{"formula": "cubic CHf", "sg": "Fm3̄m", "case": "Zn diffusion via vacancies, on the Hf sublattice, in a pair with one Hf vacancy", "xc": "optB86b-vdW on r2SCAN geometries", "remark": "not checked against measurements", "vacancy–solute binding energy, positive for attraction [eV]": 2.61}
{"formula": "RuTi", "sg": "Pm-3m", "case": "Ir migration by the vacancy mechanism, on Ru's site, paired with a vacancy of Ru", "xc": "PBEsol on r2SCAN geometries", "remark": "not checked against measurements", "vacancy–solute binding energy, positive for attraction [eV]": 0.13}